DFT results

formula & symmetry & case & functional & remark & result & expt. \\
\hline
In2AlPAs2 & Cm & - & PET-MAD-S 1.6 (machine-learned potential) & - & lowest optical phonon at the zone centre (negative if imaginary) 64.15 cm⁻¹ & - \\
VMn & Pm-3m & (110) surface, 8.1 Å film & PBE & doubtful & density of states within about 0.2 eV of the Fermi level 1.109 states/eV per atom & - \\
TiNbC2 & R-3m & (10-10) surface, 3.6 Å film & r2SCAN & doubtful: it includes the strain energy of another functional's geometry & surface energy 2.9 J/m2 & - \\
Ge7Si & P3m1 & neutral Ge vacancy (site 1 of 7), 32-atom cell, Si-rich & PBE & - & defect formation energy 2.3 eV & - \\
RuAsP & Pmn21, No. 31 & Re dopant on a Ru site (ReRu), 1 in 8 & LAK & - & largest spin moment on one atom 0.827 μB & - \\
cubic ZrO2 & - & neutral H interstitial defect (H_{i}), 24-atom cell, Zr-rich & PET-OMat-S+D3(BJ) (machine-learned potential) & - & defect formation energy 3.0 eV & - \\
MgCa2P2O8 & R-3m, No. 166 & - & LDA & doubtful: it includes the strain energy of another functional's geometry & energy of mixing from Ca3P2O8 and Mg3P2O8 in the R-3m structure 28.78 meV/atom & - \\
MoO3-II & P21/m, No. 11 & N dopant on an O site (NO) (site 2 of 3), 1 in 24 & r2SCAN & - & theoretical widest gap near the Fermi level 1.472 eV; theoretical gap between filled and empty levels 1.472 eV & undoped MoO3 (Pnma): optical gap 3.05 eV (direct edge, optical spectra) \\
Ru2CoAl3 & Cmmm & neutral Al vacancy (14-fold site), 24-atom cell, from the pure elements & PBEsol & - & defect formation energy 4.5 eV & - \\
ZnMg2O3 & Cmc21, No. 36 & - & PBE & - & energy of mixing from ZnO and MgO in the P63mc structure -6.856 meV/atom & - \\
ZrGeSi4N8 & C2/m, No. 12 & - & PBEsol & - & energy of formation -0.8 eV/atom & - \\
Mo2WNbTa2 & Cmm2, No. 35 & - & PET-OMat-S (machine-learned potential) & without LO-TO splitting & top optical phonon 218 cm-1 & - \\
ordered MgS0.25Se0.75 & R3m, No. 160 & (11-20) surface plane, 10.3 Å film & PET-OMat-S (machine-learned potential) & - & surface energy 0.5 J/m2 & - \\
Bi2Mg2Ca & P-3m1, No. 164 & (0001) surface plane, 7.6 Å film & PBEsol & - & electron affinity 3.2 eV & - \\
alpha-LiGaO2 & R-3m & (11-20) surface, 8.7 Å film & HSE06@PBE & - & ionization energy 7.3 eV & - \\
B20 NiSi & P213, No. 198 & (001) surface plane, 6.7 Å film & LDA & - & work function 4.7 eV & NiSi (Pnma): work function 4.82 eV \\